Calculated properties

Crystal & System & Method & Remark & Isotropic ⁸⁹Y hyperfine coupling a [MHz] & Axial ⁸⁹Y hyperfine coupling b (A∥ = a + 2b) [MHz] \\
\hline
C-type Y2O3 & complex of a Ca substitutional on Y and a Ca substitutional on Y, charge -1, spin 1/2, on the Y site with 6 O at a mean 2.28 Å and the Y site with 6 O at a mean 2.28 Å, about C1 symmetry, nucleus: Y with 6 O at 2.23 to 2.32 Å, 2.32 Å from the atom with the most spin & HSE06 & this charge is never the stable one; the isotropic part lacks core polarization & 7.25 & -0.15 \\